According to r²SCAN+rVV10, ScHfN2 (No. 194) has a formation energy of -2.12 eV/atom.